Task: estimate the r²SCAN result for InAlSc2YN5 in Cm, monoclinic.
Answer: enthalpy of formation -1.41 eV per atom

Task: estimate the EV93 result for Na2CsRbSeS in Imm2, orthorhombic.
Answer: harmonic mean of the directional hole effective masses 1.426 m₀